Sc4Ge2AsSe (R-3m) / DFT (r2SCAN) / B0 83 GPa
Ni23RuO24 (C2/m) / r2SCAN+U / B0 214 GPa
Fe5Ge (P-3m1) / DFT (r2SCAN) / B0 165 GPa
KNbO3 (P21/c) / DFT-PBEsol / B0 43 GPa [observed: KNbO3 (orthorhombic, Amm2): bulk modulus 143 GPa (300 K, isothermal, Murnaghan fit to 12 GPa, high-pressure X-ray diffraction)]
CsW6N9 (P-62m) / DFT (r2SCAN) / B0 119 GPa
Ba2In2Se5 (Pbca) / r2SCAN+rVV10 / B0 33 GPa
CsTi4Ru4Os6Al4As2 (I4/mmm) / DFT (r2SCAN) / B0 101 GPa
Y3Al (Pm-3m) / DFT-PBEsol / B0 53 GPa
CuPt-ordered In0.5Ga0.5As / r2SCAN+rVV10 / B0 65 GPa
Sc3MgN (Pm-3m) / DFT (r2SCAN) / B0 96 GPa
stannite Ag2CdGeSe4 / r2SCAN+rVV10 / B0 55 GPa
MgPtTe (F-43m) / DFT (r2SCAN) / B0 98 GPa
LaCu5P3 (Cmcm) / DFT (r2SCAN) / B0 123 GPa
Ca2Fe10O17 (P321) / r2SCAN+U / B0 157 GPa
LiTiB3 (R-3m) / DFT (r2SCAN) / B0 79 GPa
Na5Bi6Te12 (P2/m) / r2SCAN+rVV10 / B0 30 GPa